## Ir₃Si (I4/mcm)
r2SCAN meta-GGA results
N(E) within ~0.4 eV of EF: 0.536 states/eV per atom

## SnCuNb (Pnma)
HSE06 hybrid DFT results
remark: doubtful: it includes the strain energy of another functional's geometry
ΔHf: -0.08 eV atom⁻¹

## Ba6RhPd2Au (R3), neutral N interstitial, 30-atom cell
HSE06 hybrid DFT results
N(E) within ~0.4 eV of EF: 0.480 states/eV per atom

## Y₆As₃TeS₂ (C2/m), neutral tellurium antisite on the arsenic site (Te_As) (site 1 of 2), supercell size: 36 atoms
r2SCAN meta-GGA results
N(E) within ~0.4 eV of EF: 0.340 states/eV per atom

## LiMoOsAl (F-43m), (110) surface, 6.4 Å film
vdW-DF-cx results
N(E) within ~0.2 eV of EF: 0.910 states/eV per atom

## Ba2AgCuTe2F2 (P-4m2), Bi substituting for Te, 1 in 8
HSE06 hybrid DFT results
computed largest energy gap near the Fermi level: 1.901 eV
computed highest occupied to lowest unoccupied eigenvalue gap: 0.000 eV

## In₃NiY₃Si₂ (P31m), neutral yttrium self-interstitial (Yᵢ), 27-atom simulation cell, with respect to the elemental phases
N12 results
remark: doubtful: it includes the strain energy of another functional's geometry
E_form: 3.67 eV

## Sc2SbAsO6 (Pm)
r2SCAN meta-GGA results
alloy formation enthalpy from the R3m parent compounds ScAsO₃ and ScSbO₃: 3.135 meV atom⁻¹